{"compound": "α-Al₂O₃", "space_group": "R-3c", "system": "complex of Cl on the O site and Cl on the O site, charge +1, spin 1/2, about C1 symmetry, nucleus: Cl with 3 Al at 2.13 to 2.28 Å, part of the defect, 2.86 Å from the atom with the most spin", "method": "r²SCAN on HSE06 geometries", "remark": "this charge is never the stable one", "eQV_zz/h for ³⁵Cl [MHz]": -17.2, "Voronoi spin population of the atom [electrons]": 0.000}
{"compound": "monoclinic ZrO2", "space_group": "P21/c", "system": "Cl on O's site next to Nb on Zr's site, charge -1, spin 1/2, on the O site with 3 Zr at a mean 2.09 Å, about C1 symmetry, nucleus: Cl with 1 Nb at 2.39 Å, 2 Zr at 2.45 to 2.61 Å and 3 O at 2.64 to 2.72 Å, part of the defect, 2.39 Å from the atom with the most spin", "method": "HSE06 hybrid DFT", "eQV_zz/h for ³⁵Cl [MHz]": 11.3, "asymmetry parameter η": 0.80, "Voronoi spin population of the atom [electrons]": 0.027, "Np↑ − Np↓ in the atom's PAW sphere [electrons]": -0.004, "atomic d spin population ρd (PAW sphere) [electrons]": 0.009}